## CaAu2AgZn2 (space group P-3m1, no. 164), (0001) in-plane biaxial strain of -1%
BEEF-vdW results
D(E) averaged from about 0.2 eV below to about 0.2 eV above EF: 0.398 states/eV per atom
average in-plane stress (tensile positive): -1.211 GPa

## KRb3Pt2H4 (space group P-4m2, no. 115)
PBEsol results
low-frequency dielectric constant: 7.2

## Na2CaGeCl6 (space group R3, no. 146), (0001) in-plane biaxial strain of -2.25%
PBEsol results
cell volume per atom: 24.8 Å^3/atom

## Mg2HgZn2Se5 (space group R3m)
PET-OMat-S (machine-learned potential) results
E_f: -0.80 eV/atom

## Mg2HgZnSe4 (space group P3m1, no. 156)
DD-PBE0 results
calculated energy gap: 1.64 eV

## Ca2Co4B4ON (space group Cmmm, no. 65)
PBEsol results
cell volume per atom: 10.1 Å^3/atom

## I4BrF3 (space group Imm2, no. 44)
HSE06+D3(BJ) results
bulk modulus: 9 GPa

## AsSCl (space group P21/m)
HSE06+D3(BJ) results
calculated energy gap: 1.73 eV